First-principles data

Compound  Symmetry  Case  Theory  Remark  Formation energy [eV]
Heusler Fe2MnSi  -  neutral Si monovacancy (V_Si), silicon chemical potential at its upper limit  r2SCAN meta-GGA  ends as Fe on Si's site beside a vacancy of Fe  3.16
1T-PtSe2  P-3m1  neutral Pt vacancy, Pt-rich  r²SCAN+rVV10  -  3.36
hexagonal ErPdSn  P-62m  neutral Pd monovacancy (V_Pd), 1a site (0, 0, 0), Pd-rich conditions  r2SCAN meta-GGA  -  2.06
HfCo2Si2  I4/mmm  neutral Co vacancy, Co-rich  r2SCAN meta-GGA  -  1.29